Calculated properties

Eu(NH₃)₂(BH₄)₂ (Pbcn) / r2SCAN+rVV10 / effective mass of electrons along the crystallographic a axis 0.55 m_e / electron effective mass along [010] 0.81 m_e / electron effective mass along c 0.82 m_e